At the r2SCAN level, Lu3Tl5 (space group Cmcm) shows an interband ε2 (0.5 eV) of 95, an interband ε2 (0.75 eV) of 62, an interband ε2 (1 eV) of 51, an interband ε2 (1.25 eV) of 43, an interband ε2 (1.5 eV) of 34 and an interband ε2 (2 eV) of 22.

At the r2SCAN level, Sc3CS2 (space group C2/m) shows an interband ε2 (0.5 eV) of 2.5, an interband ε2 (0.75 eV) of 0.89, an interband ε2 (1 eV) of 0.70, an interband ε2 (1.25 eV) of 1.3, an interband ε2 (1.5 eV) of 2.2 and an interband ε2 (2 eV) of 1.7.

According to r2SCAN, thallium metal (space group Im-3m) has an interband ε2 (3 eV) of 5.1 and an interband ε2 (5 eV) of 3.0.

At the r2SCAN level, Ni2AuSn4 (space group R-3m) shows an interband ε2 (3 eV) of 17 and an interband ε2 (5 eV) of 6.3.